First-principles data

compound	space group	case	method	result
hexagonal NbZrHf<sub>2</sub>N<sub>4</sub>	#187	Ti<sub>Zr</sub> center, substitution level 1/4	PBEsol	DOS near E<sub>F</sub> (about ±0.4 eV) 0.347 states/eV per atom
La9AlSn2	P4/mmm	neutral La vacancy (site 2 of 4), 24-atom cell	HSE12s	DOS near E<sub>F</sub> (about ±0.4 eV) 0.992 states/eV per atom
tetragonal Al<sub>4</sub>CoRh<sub>3</sub>	#123	Zn<sub>Al</sub> center (8-fold site), substitution level 1/16	PBEsol	DOS near E<sub>F</sub> (about ±0.4 eV) 0.286 states/eV per atom; degree of spin polarisation around E<sub>F</sub> 6.58 %
AuIn3SnSb	Pmm2	Zn substituting for Sn, 1 in 4	HISS	DOS near E<sub>F</sub> (about ±0.4 eV) 0.342 states/eV per atom
tetragonal BiHg<sub>4</sub>KAs<sub>2</sub>	#99	-	PBEsol	DOS near E<sub>F</sub> (about ±0.4 eV) 0.374 states/eV per atom
trigonal Al<sub>5</sub>InN<sub>3</sub>P<sub>3</sub>	#156	Si<sub>N</sub> center (site 1 of 3), substitution level 1/12	TM	DOS near E<sub>F</sub> (about ±0.4 eV) 0.053 states/eV per atom
triclinic V<sub>9</sub>Te<sub>2</sub>Se<sub>6</sub>	#1	-	BEEF-vdW	DOS near E<sub>F</sub> (about ±0.4 eV) 0.687 states/eV per atom
TaO	Pm-3m	Mo substituting for Ta, 1 in 12	PBEsol	DOS near E<sub>F</sub> (about ±0.4 eV) 0.330 states/eV per atom; degree of spin polarisation around E<sub>F</sub> -1.30 %; total magnetic moment per cell 0.815 Bohr magnetons; largest atomic spin magnetic moment 0.505 Bohr magnetons
trigonal Pd<sub>9</sub>Ca<sub>2</sub>Sb<sub>4</sub>	#164	neutral v<sub>Ca</sub> center, supercell of 45 atoms	optB88-vdW	DOS near E<sub>F</sub> (about ±0.4 eV) 0.492 states/eV per atom
hexagonal AlZnMg<sub>6</sub>	#187	Ge<sub>Al</sub> center, substitution level 1/6	HSE06	DOS near E<sub>F</sub> (about ±0.4 eV) 0.319 states/eV per atom
Sr2Cu	C2/m	-	HSE06	DOS near E<sub>F</sub> (about ±0.4 eV) 0.671 states/eV per atom
monoclinic W<sub>2</sub>NbS<sub>3</sub>Te<sub>3</sub>	#8	neutral v<sub>S</sub> center (site 2 of 3), supercell of 27 atoms	LDA	DOS near E<sub>F</sub> (about ±0.4 eV) 0.413 states/eV per atom